Simulation summary

rev-vdW-DF2 run on Sc(N(CH3)2)2 adsorbed on Al/Sc-terminated Al3Sc(111) finished: shortest bond from adsorbate Sc to surface Al = 2.69 Å, shortest bond from adsorbate Sc to surface Sc = 3.40 Å, shortest bond from adsorbate N to surface Sc = 2.26 Å, longest Sc-N bond length within the adsorbate = 2.21 Å, longest C-N bond length within the adsorbate = 1.47 Å, longest Sc-C bond length within the adsorbate = 2.71 Å